Computed values

formula  system  method  remark  result
a-In-Zn-O (cation ratio In:Zn = 1:2)  O atom (bonded to 1 In and 3 Zn at 1.89 to 2.20 Å), defect-free quenched configuration #2  r²SCAN with semicore states  such values missed their lab check; a learned potential made the glass  ¹⁷O quadrupole coupling C_Q (eQV_zz/h) -2.22 MHz
amorphous InGaZnO4 capped with amorphous SiO2  O atom (bonded to 1 H at 1.02 Å, 1 Si at 1.67 Å and 1 In at 2.14 Å; bonded to the added H; 1.3 Å into the amorphous SiO2 from the interface) at an O vacancy with added 2 H (charge +4; 0.8 Å into the amorphous SiO2 from the interface) in a stack  HSE06 hybrid DFT  one small model of the interface; includes a wider rearrangement of the stack; the passivant doesn't stay bonded at the defect  IAO partial charge on O in the ground state -0.77 e
a-SiO2 (4.1 OH/nm²)  reaction C4H10O3P* + H* → C4H10 + HO3P* at a full inhibitor layer of butylphosphonic acid (bound by BuPO3H2 + OH* → PC4H10O3* + H2O; 3.4 per nm²), 1.45 nm² surface unit cell  HSE06-D3(BJ)//r²SCAN+rVV10  r2SCAN+rVV10 missed its lab check on layers' densities and losses; one patch of a glass that a learned potential made; the slab has a lower form  barrier height 3.50 eV
oxidative attack of HO2⁻ on the Si–Si bond of the SiF3–SiH3 cluster model of Si in water  stepwise oxidative pathway, 1 M etchant, 3 added explicit waters  ωB97M-V/C-PCM//B3LYP-D4  this method missed its lab check  relative Gibbs energy of the pre-reactive complex (25 °C, separated reactants as zero) 18.9 kJ/mol; ΔG(INT1, adduct) at 25 °C relative to separated reactants 13.4 kJ/mol; ΔG(separated reactants → adduct Int2) at 25 °C -70.5 kJ/mol; Gibbs free energy of the third transition state (Si–O bond formation with 3 H transfers) relative to the separated reactants at 25 °C -0.2 kJ/mol; relative Gibbs energy of intermediate 3 (adduct, 25 °C, separated reactants = 0) -42.9 kJ/mol; free energy ΔG of the fourth reaction intermediate referenced to infinitely separated reactants (adduct, 25 °C) -62.6 kJ/mol
amorphous In-Zn oxide (In:Zn = 1:1)  O vacancy (charge +1; the missing O was bonded to 1 In and 3 Zn; nearest metals In at 1.8 Å, Zn at 1.9 Å, Zn at 2.2 Å, Zn at 2.6 Å and Zn at 3.3 Å)  LAK on r²SCAN geometries  not checked against measurements; a learned potential made the glass; it may ionize in a larger cell; this form is never the stable one in HSE06  overall ESR hyperfine broadening from In, Ga and H nuclei (standard deviation σ) 380.5 mT; standard deviation of the full EPR spectrum due to In, Ga and H hyperfine splittings excluding the largest-contributing nucleus 15.0 mT; spin participation ratio (as a fraction of a cell of about 160 atoms) 0.052
isolated system of one neutral cesium atom and one neutral lanthanum atom  lowest-energy state found, with respect to the isolated atoms  scalar-relativistic MP2  not checked against measurements  interaction energy at a separation of 2.6 Å 1.281 eV; interaction energy at a separation of 3 Å 0.274 eV; interaction energy at a separation of 3.25 Å 0.035 eV
amorphous 5:1:6 indium-gallium-zinc oxide  O atom (bonded to 4 In; 3.56 Å from the defect) at an O vacancy (charge +2; the missing O was bonded to 4 In; nearest metals In at 1.7 Å, In at 2.1 Å, In at 2.3 Å, In at 2.5 Å and Zn at 3.2 Å)  r2SCAN meta-GGA  such values missed their lab check; a learned potential made the glass; includes a lasting rearrangement of the glass  ¹⁷O quadrupole coupling C_Q (eQV_zz/h) 3.44 MHz; electric field gradient asymmetry parameter 0.60
MeCHO adsorbed on Si0.5Ge0.5(100)-(2×1), with one H on each dimer atom  not dissociated, surface concentration 0.82E14 cm-2  r²SCAN+rVV10  one random arrangement of the alloy; at best metastable, as a reacted form is lower in r2SCAN+rVV10  net QTAIM charge of the adsorbate -0.03 e; adsorption-induced vacuum level shift -0.67 eV
Ta–F bond cleavage in adsorbed TaF, leaving Ta* and F*, on TaSi2(10-12) with Si termination  -  harmonic transition-state theory on RPBE//rev-vdW-DF2  -  log10 of the forward rate constant in s⁻¹ at 200 °C -1.9; log10 of the forward rate constant in s⁻¹ at 300 °C 0.7; log10 of the forward rate constant in s⁻¹ at 400 °C 2.4; common logarithm of the rate constant of the back reaction in s⁻¹ per site, at 300 °C and unit coverages 13.0
amorphous In-Ga-Zn oxide (In:Ga:Zn = 4:1:1)  Zn atom (bonded to 4 O; to 5 O without the defect; 3.53 Å from the defect) at interstitial H (charge -1; as a hydroxyl; nearest metals Ga at 2.5 Å, In at 2.6 Å, In at 2.7 Å, Ga at 2.8 Å and In at 3.1 Å)  r2SCAN meta-GGA  not checked against measurements; a learned potential made the glass; metals trap two of the electrons, and in HSE06 such forms are almost never as stable as charge +1; includes a lasting rearrangement of the glass; without the cell's charged background, about 0.2 eV higher per unit of positive charge; with the core hole its sign may differ  initial-state contribution to the Zn 1s binding energy shift from the average over Zn atoms in the defect-free film -0.21 eV; initial-state Zn 1s core-level binding energy shift relative to the same atom in the defect-free structure -0.28 eV
gas-phase dissociation 1,3-C4H6⁺ → CH2CHCHCH + H⁺  parent molecule: 1,3-butadiene  ωB97M-V//ωB97X-D3(BJ)  not checked against measurements  E_diss at 0 K 9.46 eV
amorphous InGaZnO4 (cooled at 3 K/ps)  Ga atom (bonded to 4 O; 3.76 Å from the defect) at an O vacancy (charge 0; the missing O was bonded to 1 In, 1 Ga and 2 Zn; nearest metals Ga at 1.7 Å, Zn at 1.7 Å, In at 2.6 Å, Zn at 2.8 Å and Ga at 3.7 Å)  HSE06 on r²SCAN geometries  such values missed their lab check; a learned potential made the glass  C_Q(⁷¹Ga) 29.3 MHz